Compound; Symmetry; Theory; Remark; Mixing energy relative to HfGa3 and HfAl3 in the I4/mmm structure [meV per atom]
Ga5AlHf2; Cmmm; HSEsol; doubtful: it includes the strain energy of another functional's geometry; 17.24